α-cristobalite SiO₂(101) slab with 4.9 single Si–OH groups per square nanometer of surface, reaction O-Si(NMe2)3* + NH3 → O-Si(NH2)(NMe2)2* + HNMe2 (co-reactant's ligand exchange; following O-H* + Si(NMe2)4 → O-Si(NMe2)3* + HNMe2; the grafted Si is bonded to one O of the surface), 1.63 nm² supercell | RPBE//r2SCAN+rVV10 (remark: not checked against measurements) | initial-state adsorption energy ΔE_ads (negative if energetically favourable): -0.31 eV | reaction energy from separated reactants to separated products: -0.54 eV | final-state energy with the by-product desorbed, referenced to the isolated reactants (best site found): -0.59 eV | energy of the adsorbed products relative to the separated reactants, prior to desorption: -0.49 eV | energy cost of releasing the product molecule from the surface into the gas phase: -0.05 eV
clean (101̄0) face of AlN, reaction N2H4(g) → NH2* + NH2* (dissociative adsorption; NH2 goes to the Al atom and NH2 to the N atom) at two bonded surface atoms (bare Al and bare N), 1.23 nm² surface cell | rev-vdW-DF2//r2SCAN+rVV10 (remark: r2SCAN+rVV10 missed its lab check on barriers; a lower path may exist; a spin crossing wasn't calculated; one fragment hasn't reached its own site) | activation energy from the adsorbed state: 1.25 eV | E_TS − E(separated reactants): -1.30 eV
loss of one Cl atom from adsorbed MoOCl₃ to the Mo(110) surface, leaving MoOCl₂* and Cl*, at an aluminum precoverage of 14.3 atoms per nm², surface cell area 1.12 nm² | harmonic transition-state theory on rev-vdW-DF2 (remark: this method missed its lab check on clean surfaces' barriers; it may split as it lands; may be too fast, as any rise to the separated fragments isn't counted) | log10 of the forward rate coefficient in s⁻¹ at 200 °C: 11.6 | log10 of the forward rate coefficient in s⁻¹ at 300 °C: 11.8 | log10 of the forward rate coefficient in s⁻¹ at 400 °C: 12.0
bare Si(100), with buckled dimers (p(2×2)), Mo atom (in ClMoO2; bonded to 2 O and Cl, and to Si of the surface) of reacted MoO2Cl2 (split into ClMoO2 (on Si) and Cl (on Si)), coverage 0.85 per nm² | HSE06 ΔSCF on r2SCAN+rVV10 geometries (remark: its lab check passed, but had no case like this; its calibration, in a metal, may not carry over; other products may be lower; less sure, as electrons probably drifted into a level that the hole pulls down; about the mean of a spin-split line; less sure for a transition metal in a compound) | Mo 3d5/2 BE (vs. E_vac of the adsorbate-free surface, one-point calibration to experiment): 234.99 eV
anatase TiO2 with 1 Pb for Ti and 2 interstitial H in 16 formula units, lowest arrangement found, stress-free, space group C2, the ideal anatase cell's axes a ≤ b | GGA-PBEsol (remark: the same calculation in PBEsol on the r2SCAN+rVV10 structure missed its lab check) | clamped-ion permittivity ε_∞,a: 6.49 | clamped-ion permittivity along the b axis: 6.49 | high-frequency dielectric constant along c: 6.10
monoclinic ZrO2 [P21/c], Cl on O's site next to interstitial F, charge -1, spin 1/2, on the O site with 3 Zr at a mean 2.09 Å, about C1 symmetry, nucleus: Zr with 7 O at 2.04 to 2.35 Å and 1 Cl at 3.26 Å, 4.01 Å from the atom with the most spin | HSE (remark: not checked against measurements; the sign means little, as η is near 1) | quadrupole interaction constant eQV_zz/h for zirconium-91: 28.4 MHz | asymmetry parameter η: 0.97
intermetallic OsAl [Pm3̄m, #221], isolated [100] wire in vacuum, 0.96 nm in diameter,, longitudinal transport at 300 K, one 16-atom Al₈Os₈ unit per period | RPBE on rescaled r2SCAN geometries (remark: not checked against measurements; partly reconstructed from the ideal cut) | ballistic quantum conductance at ΔE_F = -0.2 eV: 6.15 G₀ | ballistic quantum conductance at ΔE_F = -0.1 eV: 8.45 G₀ | ballistic quantum conductance at ΔE_F = +0.1 eV: 10.1 G₀ | ballistic quantum conductance at ΔE_F = +0.2 eV: 7.45 G₀
a-InGaZnO (In:Ga:Zn = 2:1:3), O atom (bonded to 1 In, 1 Ga and 2 Zn; 3.70 Å from the defect) at an O vacancy with two H 3.6 and 3.9 Å away (charge +2; as one H on metal and a hydroxyl; the missing O was bonded to 1 In and 3 Zn; the metals nearest to the vacant site are Zn at 1.7 Å, Zn at 2.2 Å, Zn at 2.2 Å, In at 2.5 Å and Zn at 3.0 Å) | LAK on r2SCAN geometries (remark: such values missed their lab check; a learned potential made the glass) | ¹⁷O quadrupolar coupling constant C_Q: -3.05 MHz
a Ga vacancy near the interface of pseudomorphic Al0.25Ga0.75N on GaN(0001), 3.5 Å into the Al0.25Ga0.75N from interface 2, the N face, (000-1), of GaN against Al0.25Ga0.75N, at a site bonded to 4 N | HSE (remark: one site in one model; a metastable level; a broken-symmetry spin state; this method missed its lab check) | thermodynamic charge-state transition energy (+1/0) from the valence band top of GaN: 0.62 eV | CTL (+1/0) depth below the GaN CBM: 2.59 eV | thermodynamic charge-state transition energy (+1/0) from the valence band top of Al₀.₂₅Ga₀.₇₅N: 0.87 eV | CTL (+1/0) depth below the Al₀.₂₅Ga₀.₇₅N CBM: 2.85 eV
the gas-phase protolysis Hf(N(CH3)2)4 + H2O2 → Hf(N(CH3)2)3(OOH) + HN(CH3)2 | ωB97M-V//ωB97X-D3(BJ) | ratio of the Eckart tunneling-corrected to the uncorrected rate constant for the highest TS at 100 °C: 1 | ratio of the Eckart tunneling-corrected to the uncorrected rate constant for the highest TS at 200 °C: 1 | ratio of the Eckart tunneling-corrected to the uncorrected rate constant for the highest TS at 300 °C: 1 | ratio of the Eckart tunneling-corrected to the uncorrected rate constant for the highest TS at 400 °C: 1
inward migration of hydrogen at the Si/Ti-terminated (210) surface of TiSi, axes b < c < a, the most weakly bound atom of an adsorbed layer of 10.3 H atoms/nm² (10 per cell), with the others left on the surface, from its most stable site on the surface to that up to 2.15 Å deep | BEEF-vdW on rescaled rev-vdW-DF2 geometries (remark: not checked against measurements; the saddle leads to a state with another adatom moved) | overall barrier height excluding zero-point energy: 0.67 eV
pristine Ru(0001), N atom (bonded to H and 2 C, and to Ru of the surface) of intact adsorbed HNEtMe, surface concentration Γ = 0.99 nm⁻² | RPBE ΔSCF on r2SCAN+rVV10 geometries (remark: not checked against measurements) | core-level N 1s binding-energy shift (relative to N bonded to H and 2 C in gaseous HNEtMe, after adding the adsorbate-free surface's work function): 0.00 eV